Calculated properties

Q: What does r2SCAN meta-GGA give for monoclinic Au4In in P21/c, No. 14?
A: The interband ε2 (3 eV) is 8.0 and the interband ε2 (5 eV) is 4.6.

Q: What does r2SCAN meta-GGA give for tetragonal Er5Au2Bi in I4/mcm, No. 140 (remark: metallic, and in good metals electrons carry most of the heat)?
A: The bulk over shear modulus is 2.52, the longitudinal sound speed is 3.04 km/s, the transverse sound speed is 1.55 km/s, the mean sound speed is 1.74 km/s, the Debye temperature is 174 K and the minimum lattice thermal conductivity is 0.39 W/(m K).